## Ca<sub>8</sub>Sr<sub>4</sub>Ba (#12), (1 0 0) slab, slab thickness = 12.6 Å
GGA-PBEsol results
specific surface energy: 0.53 J m-2